First-principles data

Q: What does rev-vdW-DF2 give for an ordered monolayer of the thiol C6H6S (R-SH → RS* + ½ H2, R = phenyl) on bare (111)-oriented platinum surface (surface density 5 molecules per nm², 2 in each cell) (remark: this kind of calculation missed its lab check)?
A: The monolayer thickness (from the uncoated surface's top atom to the molecules', not counting H) is 5.7 Å.

Task: estimate the rev-vdW-DF2 result for an ordered monolayer of the silanetriol C8H20O3Si (O-H* + R-Si(OH)3 → O-Si(OH)2R* + H2O, R = octyl) on (101) surface of α-cristobalite SiO2 with a single-silanol density of 4.9 nm⁻² (surface density 2.45 molecules per nm², 1 in each cell) (remark: this kind of calculation missed its lab check; the silanes aren't cross-linked).
Answer: monolayer thickness (from the uncoated surface's top atom to the molecules', not counting H) 6.2 Å